Simulation summary

* amorphous SiO2 with 4.1 OH per nm², H2 adsorbed on a full inhibitor layer of hexamethyldisilazane (bound by SiMe3(NHSiMe3) + H* → SiC3H9* + SiC3H11N; 2.8 per nm²), 1.45 nm² cell: r²SCAN+rVV10 (remark: this method missed its lab check on layers' densities and losses; one patch of a glass that a learned potential made; the slab has a lower form) adsorption energy for molecular (undissociated) adsorption, negative if favorable -0.03 eV